Simulation summary

K4SnS4 (P-421c) by the study of doping limits (r2SCAN+rVV10, against HSE06's band edges) => depth of the n-type pinning level below the bottom of the conduction band 0.41 eV